1. unsupported 2-cation-layer HfO₂ (211) slab cleaved from the antipolar Pbca phase, indexed on a 10.0 × 5.2 × 5.0 Å cell, bare: r2SCAN+rVV10 (remark: not checked against measurements) CN_eff (cation layer 1 from the surface, two-face average) 5.7
2. a free-standing (010) film of 5 cation layers cut from monoclinic (P21/c) Hf0.5Zr0.5O2, Hf and Zr in alternate planes, bare: r2SCAN+rVV10 (remark: not checked against measurements; it may have no barrier to the lower form; only metastable) effective coordination number in cation layer 1, counted from the surface with the higher vacuum level 5.3, effective coordination number in cation layer 2, counted from the surface with the higher vacuum level 6.5, effective coordination number in cation layer 3, counted from the surface with the higher vacuum level 6.6, effective coordination number in cation layer 4, counted from the surface with the higher vacuum level 6.7, effective coordination number in cation layer 5, counted from the surface with the higher vacuum level 5.1
3. a free-standing (011) film of 8 cation layers cut from monoclinic (P21/c) ZrO2, with 1 × (3 O replaced by 2 N) on each face per 38 Å² cell: r2SCAN+rVV10 (remark: not checked against measurements) CN_eff (cation layer 1 from the surface, two-face average) 4.7, CN_eff (cation layer 2 from the surface, two-face average) 6.0, CN_eff (cation layer 3 from the surface, two-face average) 6.7, CN_eff (cation layer 4 from the surface, two-face average) 6.7